DFT results

Fe4RhPd5 (C2/m)
functional: r2SCAN
DOS at the Fermi level: 0.80 per eV per atom

FeGeOTe (P4/nmm)
functional: r2SCAN
DOS at the Fermi level: 0.25 per eV per atom

Mg3TiPt2 intermetallic (Fd-3m)
functional: r2SCAN
DOS at the Fermi level: 0.48 per eV per atom

D023 ZrAl3 (I4/mmm)
functional: r2SCAN
DOS at the Fermi level: 0.24 per eV per atom